Computed values

compound & symmetry & case & expt. & method & result \\
\hline
wurtzite zinc oxide & P63mc & at a pressure of 8 GPa & ZnO (P63mc) at ambient pressure: electron mass = 0.27 m_e (mean value) & PBE+D3(BJ) & mean electron effective mass 0.16 m_e \\
YAlN2 & P3m1 & at 6 GPa & - & HSE06@PBE & calculated smallest direct gap 3.860 eV \\